crystal  space group  theory  result
monoclinic Ba2FeCl6  P21/c  r2SCAN+U+rVV10  E(VB) − E(VB−1) in the spin channel of the valence-band maximum 0.57 eV
monoclinic NdTm3S6  P21/m  r2SCAN  Bader partial charge averaged over Nd sites 1.97 e; Bader partial charge averaged over Tm sites 1.99 e; Bader partial charge averaged over S sites -1.32 e